Crystal, System, Method, Remark, Thermochemical threshold energy at 0 K [eV]
gas-phase reaction e + HO₂ → OH + O⁺ + 2e, parent molecule: hydroperoxyl radical, B2GP-PLYP-D3(BJ)//ωB97X-D3(BJ), not checked against measurements, 16.28
the gas-phase dissociative electron attachment e⁻ + InH2Ph → InHPh⁻ + H, -, ωB97M-V//ωB97X-D3(BJ), not checked against measurements, 1.49
gas-phase dissociative ionization e⁻ + GaCl2(NMe3) → GaCl2 + NMe3⁺ + 2 e⁻, -, ωB97M-V//ωB97X-D3(BJ), not checked against measurements, 8.93
the gas-phase ion-pair formation e⁻ + Te(SMe)2 → Te(SMe)⁺ + SMe⁻ + e⁻, -, r2SCAN-D4//ωB97X-D3(BJ), not checked against measurements; a ground state's spin is unsure, 8.45